Simulation summary

Task: estimate the learned potential, on a structure that it relaxed and DFT didn't result for the (110) surface of Co2BeAl (Fm-3m).
Answer: COOH adsorption energy E_ads by machine-learned force field (MLFF-optimised geometry, not re-optimised with DFT) -1.49 eV, HCOO adsorption energy E_ads by machine-learned force field (MLFF-optimised geometry, not re-optimised with DFT) -1.65 eV and MLIP adsorption energy difference (COOH minus HCOO) on an MLIP-relaxed structure without DFT relaxation 0.16 eV

Task: estimate the learned potential, on a structure that it relaxed and DFT didn't result for the (001) surface of Ag7Ga6Te13 (C2) (slab: large).
Answer: COOH adsorption energy E_ads by machine-learned force field (MLFF-optimised geometry, not re-optimised with DFT) -0.66 eV, HCOO adsorption energy E_ads by machine-learned force field (MLFF-optimised geometry, not re-optimised with DFT) -0.41 eV and MLIP adsorption energy difference (COOH minus HCOO) on an MLIP-relaxed structure without DFT relaxation -0.25 eV

Q: What does learned potential, on a structure that it relaxed and DFT didn't give for the (100) surface of Ni5Zn4Si2 (Immm) (slab: large)?
A: The COOH adsorption energy E_ads by machine-learned force field (MLFF-optimised geometry, not re-optimised with DFT) is -0.94 eV, the HCOO adsorption energy E_ads by machine-learned force field (MLFF-optimised geometry, not re-optimised with DFT) is -1.58 eV and the MLIP adsorption energy difference (COOH minus HCOO) on an MLIP-relaxed structure without DFT relaxation is 0.64 eV.